Computed values

Calculations on InAu$_2$Si$_3$ (P$\bar{4}$m2, no. 115) with PBEsol yield a product of resistivity and electron mean free path along the c direction of 12.93 10⁻¹⁶ Ω m².
With PBEsol, we obtain for In$_2$ZnAg$_3$ (P4/mmm, no. 123) a product of resistivity and electron mean free path along the c direction of 12.02 10⁻¹⁶ Ω m².
Calculations on SnAu$_4$Sb (P4mm, no. 99) with PBEsol yield a product of resistivity and electron mean free path along the c direction of 12.84 10⁻¹⁶ Ω m².
Calculations on Y2ScAg3 (P4/mmm) with r2SCAN yield a product of resistivity and electron mean free path along the c direction of 14.08 10⁻¹⁶ Ω m².
With PBEsol, we obtain for Pt3Si2 (P-3m1) a product of resistivity and electron mean free path along the c direction of 12.29 10⁻¹⁶ Ω m².
Calculations on InSrK$_2$ (P4/mmm, no. 123) with r2SCAN yield a product of resistivity and electron mean free path along the c direction of 23.04 10⁻¹⁶ Ω m².
With PBEsol, we obtain for BaCaCd2Ag2 (P-3m1) a product of resistivity and electron mean free path along the c direction of 27.07 10⁻¹⁶ Ω m², a Poisson's ratio from the Hill-averaged bulk and shear moduli of 0.326, a longitudinal sound velocity v$_l$ (polycrystalline) of 3.033 km s⁻¹, a transverse acoustic velocity v$_T$ in polycrystalline form of 1.540 km s⁻¹ and an elastic-constant Debye temperature T$_D$ of 171.7 K.
Calculations on ZnNiTi$_4$ (P4/mmm, no. 123) with r2SCAN yield a product of resistivity and electron mean free path along the c direction of 25.82 10⁻¹⁶ Ω m².
Calculations on ZnMgSrSi$_2$ (I$\bar{4}$m2, no. 119) (using the SrAgZnSi$_2$ cell parameters) with r2SCAN yield a product of resistivity and electron mean free path along the c direction of 42.97 10⁻¹⁶ Ω m².
With PBEsol, we obtain for Lu$_2$BaAs$_2$ (I4/mmm, no. 139) (using the BaSc$_2$As$_2$ cell parameters) a product of resistivity and electron mean free path along the c direction of 13.19 10⁻¹⁶ Ω m².
With r2SCAN, we obtain for Al$_3$NiPtRh (P3m1, no. 156) a product of resistivity and electron mean free path along the c direction of 8.450 10⁻¹⁶ Ω m².
With r2SCAN, we obtain for Pd2InSn (P4/mmm) a product of resistivity and electron mean free path along the c direction of 12.92 10⁻¹⁶ Ω m².